The complex formed by substitutional Ti on the In site and interstitial O in bixbyite indium oxide [Ia3̄] (charge +1, on the In site with 6 O at 2.13 to 2.23 Å, atom: O with 1 O at 1.47 Å, 1 Ti at 2.02 Å and 2 In at 2.21 to 2.33 Å, bonded to the defect's own O) was studied in HSE06 ΔSCF on r2SCAN geometries (remark: such values missed their lab check), where its O 1s XPS chemical shift relative to the defect-free host equals 3.04 eV.
An O atom (of a hydroxyl; neighbours Zn at 1.93 Å (which has 4 O), Zn at 1.97 Å (3 O); H at 0.971 Å; 0.97 Å from the defect) at interstitial H (charge -1; as a hydroxyl; nearest metals Zn at 2.4 Å, Zn at 2.5 Å, Zn at 2.6 Å, Zn at 2.6 Å and Ga at 3.2 Å) in gallium zinc oxide (amorphous, 1 Ga per 2 Zn) was studied in HSE06 ΔSCF on r2SCAN geometries (remark: a learned potential made the glass; metals trap two of the electrons, and in HSE06 such forms are almost never as stable as charge +1; includes a lasting rearrangement of the glass; without the cell's charged background, about 0.2 eV higher per unit of positive charge), where its core-electron binding energy shift ΔCEBE of O 1s from the O mean in the defect-free film equals 0.85 eV.
An O atom (in CH3O; bonded to C, and to Hf of the surface) of reacted MeOH (split into CH3O (on Hf) and H (on O)) on bare non-crystalline HfO₂ (at a coverage of 0.84/nm²) was studied in PBEsol ΔSCF on r2SCAN+rVV10 geometries (remark: not checked against measurements; one small patch, and a learned potential made the glass; other products may be lower), where its O 1s CLS (ref. O bonded to H and C in MeOH gas) equals -3.00 eV.
Within r2SCAN ΔSCF on HSE06 geometries, an O atom (bonded to 2 Si at 1.60 to 1.72 Å with an angle of 149°; 2.4 Å from the defect's centre; 0.2 Å into the Si from the interface) at interstitial H (charge -1; 0.1 Å into the amorphous Si4O5N2 from the interface) in a stack of Si(001) with an overlayer of Si₄O₅N₂ (remark: atoms' shifts narrowly missed their lab check; one small model of the interface; includes this model's interface dipole) is found to have an EB − ⟨EB⟩ for O 1s (average taken inside the amorphous Si₄O₅N₂ without the defect) of -1.58 eV.
Within LAK ΔSCF on r2SCAN geometries, an O atom (neighbours Ga at 1.92 Å (which has 4 O), Ga at 1.94 Å (4 O), Zn at 2.01 Å (3 O), Zn at 2.07 Å (4 O); 3.51 Å from the defect) at an O vacancy holding one H (charge +1; as H on metal; the missing O was bonded to 1 Ga and 3 Zn; nearest metals Zn at 1.9 Å, Zn at 1.9 Å, Ga at 2.4 Å, Zn at 3.0 Å and Ga at 3.4 Å) in amorphous In-Ga-Zn-O (In:Ga:Zn = 1:3:2) (remark: not checked against measurements; a learned potential made the glass; without the cell's charged background, about 0.2 eV higher per unit of positive charge) is found to have a core-electron binding energy shift ΔCEBE of O 1s from the O mean in the defect-free film of 0.88 eV.
An O atom (neighbours Zn at 1.93 Å (which has 4 O), Zn at 1.97 Å (4 O), Zn at 1.98 Å (4 O), Zn at 2.04 Å (4 O)) in indium zinc oxide (amorphous, 1 In per 5 Zn) (defect-free, melt-quenched sample 3) was studied in LAK ΔSCF on r2SCAN geometries (remark: not checked against measurements; a learned potential made the glass), where its core-electron binding energy shift ΔCEBE of O 1s from the O mean in the defect-free film equals 0.16 eV.
An O atom (of a hydroxyl; neighbours In at 2.23 Å (which has 6 O), In at 2.26 Å (6 O), In at 2.48 Å (6 O); H at 0.977 Å; 0.98 Å from the defect) at interstitial H (charge -1; as a hydroxyl; nearest metals In at 2.4 Å, In at 2.7 Å, In at 2.8 Å, Ga at 2.9 Å and In at 3.4 Å) in amorphous In-Ga-Zn-O (In:Ga:Zn = 10:1:1) was studied in LAK ΔSCF on r2SCAN geometries (remark: a learned potential made the glass; the structure isn't a minimum in HSE06; it may ionize in a larger cell; metals trap two of the electrons, and in HSE06 such forms are almost never as stable as charge +1; includes a lasting rearrangement of the glass; without the cell's charged background, about 0.2 eV higher per unit of positive charge), where its core-electron binding energy shift ΔCEBE of O 1s from the O mean in the defect-free film equals 1.69 eV.
Within r2SCAN ΔSCF on HSE06 geometries, an O atom (bonded to 1 H at 0.96 Å and 3 Hf at 2.21 to 2.62 Å; bonded to the added H; 1.7 Å into the amorphous HfO2 from the interface) at an O vacancy with added H (charge +3; 0.9 Å into the amorphous HfO2 from the interface) in a stack of bilayer of a-HfO₂ on top of a-SiO₂ (remark: atoms' shifts narrowly missed their lab check; one small model of the interface; includes a wider rearrangement of the stack; atoms move off their sites; the passivant doesn't stay bonded at the defect) is found to have an O 1s CLS vs. the same atom with the defect absent of 1.88 eV.
Within PBEsol ΔSCF on r2SCAN geometries, substitutional Ti on the Ge site in alpha-quartz germanium dioxide (charge 0, atom: O with 1 Ge at 1.74 Å and 1 Ti at 1.81 Å, 1.8 Å from the defect) (remark: such values missed their lab check) is found to have an O 1s XPS chemical shift relative to the defect-free host of -0.64 eV.
Within HSE06 ΔSCF, an O atom (bonded to 2 Si at 1.62 Å with an angle of 147°; 3.4 Å from the defect's centre; 2.5 Å into the amorphous SiO2 from the Si/SiO2 interface at the channel's upper face) at a Si dangling bond (backed by two Si and one O) with added NH2 (charge 0; 0.2 Å into the amorphous SiO2 from the Si/SiO2 interface at the channel's upper face) in a stack of HfO2/SiO2 on Si(001) (remark: atoms' shifts narrowly missed their lab check; one small model of the interface) is found to have an O 1s CLS vs. the same atom with the defect absent of 0.10 eV.
An O atom (in a molecule with no bond to the surface; bonded to C and Si; accepting an H bond from O; one of 2 alike) of intact adsorbed SiHMe(OEt)2 on α-cristobalite SiO₂ (101) with silanol number αOH = 4.9 nm⁻² (single silanols) (at a coverage of 0.61/nm²) was studied in PBEsol ΔSCF on r2SCAN+rVV10 geometries (remark: not checked against measurements), where its core-level O 1s binding-energy shift (relative to O bonded to C and Si in gaseous SiHMe(OEt)2) equals 0.54 eV.